Calculated properties

## Ni3Te2Se4 (110) (C2/m, No. 12), 7.2 Å slab
LDA results
DOS within ~0.2 eV of E_F: 0.648 states/eV per atom

## Pd5CuGa6 (C2/m, No. 12)
WC results
DOS within ~0.4 eV of E_F: 0.292 states/eV per atom

## KSnF3 (R-3, No. 148), O_{F}, O doping level: 16.7%
N12 results
total spin magnetic moment of the cell: 1 Bohr magnetons
max. atomic spin moment m_s: 0.323 Bohr magnetons

## Cd3Zn3S4Te2 (P3m1), Sb substituting for Te (site 2 of 2), 1 in 8
DSH results
remark: doubtful
calculated largest spacing between adjacent energy levels near the Fermi level: 0.654 eV
total spin magnetic moment of the cell: 0.000 Bohr magnetons
max. atomic spin moment m_s: 0.000 Bohr magnetons